HSE06 hybrid DFT predicts that Sb on N's site in wurtzite AlN [P63mc] (charge -1, spin 1/2, about Cs symmetry, nucleus: Al with 3 N at 1.92 to 1.93 Å, 1 Sb at 2.41 Å and 2 Al at 2.61 to 2.63 Å, with the most spin) (remark: the isotropic part lacks core polarization) has an isotropic ²⁷Al hyperfine coupling a of 322 MHz and an axial ²⁷Al hyperfine coupling b (A∥ = a + 2b) of 29.8 MHz.